Simulation summary

## beta-Ga2O3, point defect N_O, threefold-coordinated O site (two tetrahedral Ga neighbors), -1 charge state
HSE06 results
d(N–Ga) for the 2 closest Ga atoms: 1.80 angstrom
N–Ga bond-stretching stiffness for each of the 2 Ga atoms closest to N: 18.8 eV/Å²
separation between nitrogen and its 3rd closest neighbouring gallium atom: 1.85 angstrom
N–Ga stretching force constant for the 3rd nearest Ga atom: 14.9 eV/Å²